## CH2C(O)CHC(CH2)O(a) → CH2C(CH)O(a) + CH2CO(a) on the ruthenium (10-15) surface
harmonic transition-state theory on RPBE//rev-vdW-DF2 results
log10(kf/s⁻¹) at 200 °C: 2.0
log10(kf/s⁻¹) at 300 °C: 4.0
log10(kf/s⁻¹) at 400 °C: 5.4
log10 of the backward rate constant in site⁻¹ s⁻¹ at 300 °C and unit coverages: 5.3

## MoO(CH3)F3* + H* → MoOF3* + CH4* on Mo(110)
harmonic transition-state theory on rev-vdW-DF2 results
remark: this method missed its lab check on barriers; only an estimate, as no saddle converged
log10 of the forward reaction rate per site in s⁻¹ at unit coverages and 200 °C: 1.6
log10 of the forward reaction rate per site in s⁻¹ at unit coverages and 300 °C: 3.9
log10 of the forward reaction rate per site in s⁻¹ at unit coverages and 400 °C: 5.5
log10 of the backward rate constant in site⁻¹ s⁻¹ at 300 °C and unit coverages: 1.7